compound & symmetry & system & theory & remark & result \\
\hline
hexagonal La2O3 & P-3m1 & C on O's site, net spin 1 μB at charge +3 and 2 μB at charge +2, in a metastable form at charge +2 & r2SCAN & one charge is never the lowest (negative U); this method missed its lab check & triple donor level (+3/+2) above E$_{v}$ 3.31 eV; triple donor level (+3/+2) below E$_{c}$ 0.92 eV \\
RuO$_{2}$/o-Hf$_{0.5}$Zr$_{0.5}$O$_{2}$/RuO$_{2}$ stack in short circuit ((001)-oriented Pca2_1 film, O-terminated (100) electrodes) & - & 8 cation planes thick, ordered alloy, rutile RuO2 strained to fit the film, abrupt single-domain model, polarization counted from cubic fluorite, with 1/2 O removed and 1/2 N added for each outermost cation at its top interface & TASK on r²SCAN+rVV10 geometries & not checked against measurements; an electrode reconstructed; sensitive to spin; such voltages were far off in lab checks, mostly with the wrong sign & built-in bias from the top-minus-bottom electron barrier difference at zero electric displacement -0.86 V \\
aqueous [VO(C2HO4)(C2H2O4)(OH)(H2O)2]⁺ & - & distorted octahedral, singlet, ligand bound by 2 carboxyl O, protonated at carboxyl O ×3; ligand, in any protonation state: oxalate & ωB97M-V/SMD//B3LYP-D4 with no outer waters & - & HOMO energy level (E$_{HOMO}$) -11.055 eV; LUMO level (possibly a diffuse orbital) -1.697 eV; implicit-solvent free energy of solvation -354.1 kJ mol⁻¹; electric dipole moment with respect to the center of mass 14.11 D \\
amorphous HfO$_{2}$ bearing 6.7 OH groups per square nanometer & - & I atom (bonded to Si; accepting an H bond from O; one of 3 alike) of intact adsorbed SiI4, θ = 0.84 nm⁻² & PBEsol ΔSCF on r²SCAN+rVV10 geometries & its lab check passed, but had no case like this; one small patch, and a learned potential made the glass; at best metastable, as a reacted form is lower & BE(I 3d5/2) relative to E$_{vac}$ of the surface prior to adsorption (single-line experimental calibration) 623.33 eV \\
(101)-oriented alpha-cristobalite SiO$_{2}$ with 4.9 Q3 Si-OH surface sites per nm² & - & band of the skeletal bend at N bonded to two C and Hf (mixed with the skeletal bend at Hf bonded to three N and two O; the 2nd highest in wavenumber of 3 such; 2 modes per cell) at the reacting site after the step O-H* + Hf(NEt2)4 → O-Hf(NEt2)3* + HNEt2, 1.6 nm² supercell & PBEsol & not checked against measurements; the product may have lower forms; less sure, as it couples to atoms that were held; rough, from few k-points & IR band intensity per simulation cell (sum over both field directions parallel to the surface) 96 km/mol \\
N$_{2}$ adsorbed on a silicon-terminated NbSi$_{2}$(10$\bar{1}$2) slab precovered with 5.9 nitrogen atoms per nm² & - & 1.53 nm² surface supercell & rev-vdW-DF2 & this method missed its lab check on clean surfaces; the surface itself rearranges; the layer rearranges into a lower form than its reference & adsorption energy E$_{ads}$ (negative = bound) -0.22 eV; ΔE$_{ads}$ relative to the clean surface (positive = weaker adsorption) 0.23 eV \\
Rh & Fm-3m & C-H pair (interstitial C and interstitial H), 108-site supercell, 4.67 Å apart, sharing no host neighbours, C beside 6 Rh, H beside 6 Rh & r2SCAN & not checked against measurements & E$_{bind}$ (> 0 attractive, < 0 repulsive) -0.014 eV \\
a single W adatom on W(110) with Ir in a quarter of its top layer & - & - & r²SCAN+rVV10 & not checked against measurements; the added element's arrangement is assumed & lowest hopping diffusion barrier 1.587 eV; exchange diffusion barrier with a surface atom 1.988 eV \\
InGaZnO$_{4}$ (amorphous) & - & reaction Zn-O + H2S → Zn-SH + H-O of one molecule with one Zn-O bond, at one 1.97 Å bond picked for a low transition state and for a low product, with the attacked Zn bonded to 4 O, and the leaving O to 2 Zn and 2 In at angles of 84°, 113° and 166° to the bond & PBE0-D3(BJ) on r²SCAN+rVV10 geometries & barely checked against measurements; a learned potential made the glass; other bonds change too; probably about 0.2 eV too low, to judge by coupled cluster on molecules; the search is unsure in glasses with a metal; includes the molecule's move from another atom, where it may react more easily; the attacked bond doesn't fully break & E$_{act}$ with respect to the molecule's most favorable state next to the bond 0.19 eV \\
reaction 3 Ni(tmeda)Cl2(g) + 1/2 [AlCl3]2(g) + 9/2 H2(g) → Ni3Al(s) + 3 tmeda(g) + 9 HCl(g) & - & tmeda: tetramethylethylenediamine & r²SCAN+rVV10//rev-vdW-DF2 & this method missed its lab check, putting depositions too far uphill & reaction energy without zero-point or thermal corrections 6.40 eV; Gibbs reaction energy at 200 °C, all gases at 1 bar each 2.70 eV; Gibbs reaction energy at 300 °C, all gases at 1 bar each 2.00 eV; Gibbs reaction energy at 400 °C, all gases at 1 bar each 1.30 eV \\
isolated Bi adatom at the A-type step (square microfacet) of Hf(0001) & - & - & PBEsol & the same calculation in r2SCAN+rVV10 missed its lab check on metal adatoms & E$_{ads}$ at the step foot (vs. free atom, negative = bound) -4.884 eV \\
β-Si$_{3}$N$_{4}$(0001) with 6.0 NH and 6.0 Si-H per nm² & - & etch step (*N)2(*NH)SiH + H2O(g) → (*N)(*NH)SiH(OH) + *NH (H2O breaking the Si-N back bond (to *N)), 1.50 nm² supercell & transition-state theory on HSE06-D3(BJ)//r²SCAN+rVV10 with a ωB97M-V cluster correction & r2SCAN+rVV10 missed its lab check on barriers & log10 of the forward rate per vacant site (s⁻¹) from the gas at a reactant partial pressure of 1 Torr and 25 °C -17.7; log10 of the forward rate per vacant site (s⁻¹) from the gas at a reactant partial pressure of 1 Torr and 250 °C -9.4; log10 of the forward rate per vacant site (s⁻¹) from the gas at a reactant partial pressure of 1 Torr and 600 °C -4.8; log10 of the rate constant in s⁻¹ for reaction from the adsorbed state at 25 °C -12.8; log10 of the rate constant in s⁻¹ for reaction from the adsorbed state at 250 °C -2.3; log10 of the rate constant in s⁻¹ for reaction from the adsorbed state at 600 °C 3.3 \\
interstitial O near the interface of HfSiO4 on Si(001) & - & 0.8 Å into the Si from interface 2, the lower (001) face of Si against HfSiO4, bonded to 2 Si at charge 0, bonded to 1 Hf + 1 Si at charge -2, Fermi level at the VBM of Si, against O2 molecules & HISS & one site in one model; not checked against measurements & formation energy (q = 0) -3.83 eV \\
elemental silicon-I & - & defect pair of a substitutional S impurity and a N interstitial defect ($\mathrm{S_{Si}}$–$\mathrm{N_{i}}$), lowest-energy configuration for each charge state & r2SCAN & - & relaxation volume in charge state 0 9.7 Å^3; lowest (most negative or least positive) strain derivative of the formation energy among defect orientations, (001) biaxial tension, q = 0 -115 meV/%; upper bound over defect orientations of the formation energy change per unit tensile biaxial strain in the (001) plane, defect charge 0 8 meV/%; lowest slope of formation energy vs. tensile strain among defect orientations, uniaxial stress along [110], charge 0 -110 meV/%; strain derivative of the defect formation energy for uniaxial stress along [110] (tensile strain positive), charge state 0, maximum over defect orientations 15 meV/% \\
amorphous In-Ga-Zn oxide (In:Ga:Zn = 1:1:2) & - & Zn atom (bonded to 4 O; 3.42 Å from the defect) at interstitial H (charge +1; as a hydroxyl; nearest metals Zn at 2.4 Å, Zn at 2.4 Å, Zn at 2.5 Å, In at 2.7 Å and Zn at 2.8 Å) & r2SCAN & such values missed their lab check; a learned potential made the glass; includes a lasting rearrangement of the glass & C_Q(⁶⁷Zn) -15.6 MHz; η$_{Q}$ 0.45 \\
wurtzite aluminium nitride & - & defect pair of a Zn-on-Al substitution and a Zn-on-Al substitution ($\mathrm{Zn_{Al}}$–$\mathrm{Zn_{Al}}$), lowest-energy configuration for each charge state & DD-r²SCAN & not checked against measurements & acceptor ionization energy (0/-1) 1.22 eV; shift per unit pressure of the (0/-1) defect level measured from the valence band edge, E$_{T}$ − E$_{V}$ -5 meV/GPa; pressure coefficient of the depth of the (0/-1) charge transition level below the conduction band edge 49 meV/GPa \\
disilicon dinitride oxide & No. 36 & defect pair of a N antisite on the O site and a N antisite on the O site ($\mathrm{N_{O}}$–$\mathrm{N_{O}}$), charge +1, spin 1/2, about Cs symmetry, nucleus: Si with 4 N at 1.69 to 1.84 Å, 1.84 Å from the atom with the most spin, mean of 2 alike & HSE06 & the isotropic part lacks core polarization & ²⁹Si HFC A$_{xx}$ (principal value of smallest magnitude) 14.9 MHz; ²⁹Si hyperfine parameter A$_{2}$ (principal values ordered by magnitude) 15.4 MHz; largest-magnitude principal value of the ²⁹Si hyperfine tensor 16.8 MHz \\
reaction IrCp(CO)2* → Ir(cyclo[CCHCHCHCH])(CO)2* + H* on Ir(111) precovered with 1.2 (Cp) per nm² & - & 1.61 nm² surface supercell & rev-vdW-DF2 & - & r(C···H) of the scissile bond in the transition structure 1.43 Å; magnitude of the imaginary vibrational wavenumber at the saddle point, slab kept rigid 673 1/cm; net Bader charge of the adsorbate at the transition state -0.33 e; E$_{ZPE}$(TS) − E$_{ZPE}$(IS) -0.14 eV \\
(110)-oriented 180° domain boundary in polar orthorhombic ZrO$_{2}$, space group Pca2_1 & - & a twin that exchanges a and b, by the operation (b,a,-c) & LDA on r²SCAN+rVV10 geometries & not checked against measurements & domain wall energy per unit area 498.4 mJ/m²; E$_{b}$ for whole-wall migration by one step, oxygen staying within its cation tetrahedron 17.8 mJ/m² \\
amorphous indium-gallium oxide (1:2 In:Ga) & - & O atom (bonded to 2 In and 1 Ga; 2.74 Å from the defect) at an O vacancy (charge +2; the missing O was bonded to 3 In and 1 Ga; nearest metals In at 2.3 Å, In at 2.3 Å, Ga at 2.5 Å, In at 2.9 Å and Ga at 3.6 Å) & LAK on r²SCAN geometries & such values missed their lab check; a learned potential made the glass; includes a lasting rearrangement of the glass & ¹⁷O quadrupole coupling constant (C_Q) 5.30 MHz \\
amorphous In-Ga-Zn oxide (In:Ga:Zn = 2:1:2) & - & In atom (neighbours O at 2.02, 2.08, 2.08 and 2.09 Å; nearest metal Ga at 3.17 Å; 6.15 Å from the defect) at an O vacancy holding one H (charge 0; as H on metal; the missing O was bonded to 2 In and 1 Ga; nearest metals Ga at 1.6 Å, In at 1.7 Å, Ga at 3.3 Å, In at 3.4 Å and Zn at 3.5 Å) & HSE06 on r²SCAN geometries & not checked against measurements; a learned potential made the glass; it may ionize in a larger cell; this method's Ga and In couplings were 30 to 70% too small in two measured radicals; the isotropic part lacks core polarization; this form is never the stable one in HSE06 & isotropic hyperfine parameter a for In-115 28.2 MHz; ¹¹⁵In hyperfine coupling tensor principal component (smallest in magnitude) 27.4 MHz; ¹¹⁵In A-tensor principal value (middle by absolute value) 27.4 MHz; largest-magnitude principal value of the ¹¹⁵In hyperfine tensor 29.7 MHz \\
silicon carbodiimide nitride & No. 41 & Mo interstitial defect ($\mathrm{Mo_{i}}$) & r²SCAN with HSE06 band edges & a lower state may be missing; a charge may not be stable; the carriers may be the host's own & minimum stable charge q$_{min}$ -4 e \\
quartz-type germanium(IV) oxide & - & Pt-on-Ge substitution ($\mathrm{Pt_{Ge}}$) & r²SCAN with HSE06 band edges & spin-orbit coupling matters here, and is left out; less sure for a partly filled d or f shell; an unsure finite-size correction; the carriers may be the host's own; a charge may not be stable; the host's gap may be too narrow & triple donor level (+3/+2) above E$_{v}$ 0.74 eV; triple donor level (+3/+2) below E$_{c}$ 4.74 eV \\
amorphous In-Ga-Zn oxide (In:Ga:Zn = 4:1:1) & - & In atom (bonded to 5 O; 3.11 Å from the defect) at an O vacancy holding two H (charge +2; as one H on metal and a hydroxyl; the missing O was bonded to 3 In; nearest metals In at 2.1 Å, In at 2.1 Å, In at 2.2 Å, In at 3.0 Å and In at 3.5 Å) & r2SCAN & not checked against measurements; a learned potential made the glass; the structure isn't a minimum in HSE06; without the cell's charged background, about 0.2 eV higher per unit of positive charge; with the core hole its sign may differ & In 1s binding energy shift in the initial-state approximation, relative to the In mean in the pristine film 0.59 eV; defect-induced initial-state shift in the In 1s binding energy of the same atom 0.16 eV \\
amorphous indium-gallium oxide (2:1 In:Ga) & - & O atom (bonded to 3 In; 2.82 Å from the defect) at an O vacancy (charge 0; the missing O was bonded to 2 In and 1 Ga; nearest metals In at 1.7 Å, Ga at 1.9 Å, In at 2.4 Å, In at 3.4 Å and In at 3.4 Å) & HSE06 on r²SCAN geometries & such values missed their lab check; a learned potential made the glass; it may ionize in a larger cell & ¹⁷O quadrupole coupling constant (C_Q) 5.32 MHz \\
amorphous In-Zn oxide (In:Zn = 5:1) & - & O atom (bonded to 3 In and 1 Zn; 3.42 Å from the defect) at an O vacancy (charge +2; the missing O was bonded to 1 In and 2 Zn; nearest metals Zn at 2.0 Å, Zn at 2.1 Å, In at 2.3 Å, Zn at 3.2 Å and In at 3.6 Å) & LAK on r²SCAN geometries & such values missed their lab check; a learned potential made the glass & ¹⁷O quadrupole coupling constant (C_Q) 3.11 MHz \\
hydroxylated α-Al2O3(0001), with 15.3 bridging OH per nm² & - & reaction O-H* + TiI4 → O-TiI3* + HI (first ligand exchange), 1.37 nm² cell & HSE06-D3(BJ)//r²SCAN+rVV10 & not checked against measurements & E(pre-reaction complex) − E(surface) − E(gas-phase reactant) -2.30 eV; net energy change from isolated reactants to isolated products -1.31 eV; E(separated products) − E(separated reactants) at the best site found -1.98 eV; ΔE$_{rxn}$ from separated reactants to products still adsorbed on the surface -1.91 eV; energy of desorption of the volatile reaction product 0.60 eV \\
the aqueous cleavage of the Si-H bond of SiH-H on an edge of a ten-atom cage cut from silicon and capped with H, as on a (100) face (a cluster model of silicon) by acid hydrolysis with H3O⁺ & - & 3 further explicit waters, etchant at 1 mol/L, direct path with no adduct & ωB97M-V/SMD//B3LYP-D4 & this method missed its lab check; probably too high, as the hydronium must stay beside the bond & Gibbs free energy barrier at 25 °C (largest rise from the reactants or any preceding minimum) 135.0 kJ mol⁻¹; log10 k (Eyring, per bond, k in s⁻¹, 25 °C, 1 M etchant) -10.9; log_10 of the per-bond second-order Eyring rate constant (M⁻¹ s⁻¹) at 25 °C in the dilute limit -10.9 \\
wurtzite gallium mononitride & - & defect pair of a B-on-Ga substitution and a Ca-on-Ga substitution ($\mathrm{B_{Ga}}$–$\mathrm{Ca_{Ga}}$), net spin moment: 2 μB for charge +1, 1 μB for charge 0 & DD-r²SCAN & the same atoms are lower as another defect; from an extrapolated curve; such barriers missed their lab check, and real ones can be far lower & classical thermal barrier for electron capture from the 1D configuration-coordinate model, starting charge state +1 2.39 eV; height of the crossing point above the initial-state minimum in the configuration coordinate diagram, hole capture at q = 0 0.02 eV; Marcus-theory energy barrier to hole capture, initial charge 0 0.03 eV \\
amorphous In-Ga-Zn oxide (In:Ga:Zn = 3:1:1) & - & O atom (bonded to 1 In and 2 Ga; 2.95 Å from the defect) at an O vacancy (charge 0; the missing O was bonded to 2 In and 1 Ga; nearest metals In at 1.4 Å, Ga at 1.8 Å, In at 2.9 Å, In at 3.3 Å and Zn at 3.5 Å) & r2SCAN & not checked against measurements; a learned potential made the glass; includes a lasting rearrangement of the glass; with the core hole its sign may differ & O 1s binding energy shift in the initial-state approximation, relative to the O mean in the pristine film -0.04 eV; defect-induced initial-state shift in the O 1s binding energy of the same atom 0.30 eV \\
rocksalt-structured ZnS with substitutional Mg at a cation fraction of 50% & - & fully relaxed Zn$_{24}$Mg$_{24}$S$_{48}$ supercell, one special quasi-random structure & r²SCAN+rVV10 & not checked against measurements & a-axis length 5.119 Å \\
reaction Ni(EtCp)2* → Ni(EtCp)* + (EtCp)* on Al/Ni-terminated NiAl(110) precovered with 1.8 CH3CH(CH2)CH3 per nm² & - & 1.64 nm² surface supercell & r²SCAN+rVV10//rev-vdW-DF2 & the same calculation in rev-vdW-DF2 missed its lab check on clean surfaces' barriers; DFT didn't follow the whole path & transition-state energy relative to the adsorbed reactant 0.78 eV; E$_{a}$,app (from the gas-phase reactant) 0.06 eV \\